Crystal & Space group & System & Theory & Formation energy [eV] \\
\hline
Ni2In2Bi & P3m1 & neutral Ni interstitial, 30-atom cell, from the pure elements & r²SCAN & 0.84 \\